Computed values

Crystal  System  Theory  Remark  Base-10 logarithm of the rate constant in s⁻¹ at 200 °C  Base-10 logarithm of the rate constant in s⁻¹ at 300 °C  Base-10 logarithm of the rate constant in s⁻¹ at 400 °C
O penetration into W(110)  θ_O = 5.3 nm⁻² (3 atoms/cell), least-bound adatom, IS: lowest on-surface minimum, FS: lowest subsurface minimum at depth ≤ 2.15 Å, rest of the adlayer still adsorbed  r²SCAN+rVV10 + harmonic transition-state theory on rescaled rev-vdW-DF2 geometries and vibrations  not checked against measurements; the saddle leads to a state with another adatom moved  -34.1  -25.9  -20.1
inward diffusion of H at the Al-terminated θ-CuAl2(001) surface  1.4 H atoms/nm², from its most stable site up to 2.15 Å deep to that 2.15 to 5 Å deep, no tunneling  rev-vdW-DF2 + harmonic transition-state theory  not checked against measurements  10.8  11.3  11.6
outward diffusion of F at the Si/Ti-terminated TiSi(210) surface  axes b < c < a, the most weakly bound atom of an adsorbed layer of 5.1 F atoms/nm² (5 per cell), with the others left on the surface, from its most stable site up to 2.15 Å deep to that on the surface  RPBE + harmonic transition-state theory on rescaled rev-vdW-DF2 geometries and vibrations  not checked against measurements  9.3  9.9  10.3
H penetration into Mo(100)  H coverage 15.1 nm⁻² (12 atoms/cell), the most weakly held adatom going from its lowest-energy surface site to its lowest-energy site at depth ≤2.15 Å, the rest remaining adsorbed, no tunneling  r²SCAN+rVV10 + harmonic transition-state theory on rescaled rev-vdW-DF2 geometries and vibrations  not checked against measurements  0.0  2.3  3.9
F penetration into Cu(111)  θ_F = 5.9 nm⁻² (3 atoms/cell), least-bound adatom, IS: lowest on-surface minimum, FS: lowest subsurface minimum at depth ≤ 2.15 Å, rest of the adlayer still adsorbed  RPBE + harmonic transition-state theory on rescaled rev-vdW-DF2 geometries and vibrations  not checked against measurements; a lower route may have been missed; rough, as the saddle is mainly a motion of other atoms; the saddle leads to a state with another adatom moved  -12.3  -8.0  -4.9